DFT results

| Compound | Space group | System | Functional | Result |
|---|---|---|---|---|
| YBO3 | R-3c | - | DFT (r2SCAN) | average self-force constant of Y 217 N/m; average self-force constant of B 614 N/m; average self-force constant of O 311 N/m |
| Sr3Ga2N4 | Pnna | conduction electrons | r2SCAN + spin-orbit coupling | Seebeck coefficient at 900 K and a carrier concentration of 1e+18 cm⁻³ -476 uV/K; Seebeck coefficient at 900 K and a carrier concentration of 1e+19 cm⁻³ -281 uV/K; Seebeck coefficient at 900 K and a carrier concentration of 1e+20 cm⁻³ -114 uV/K |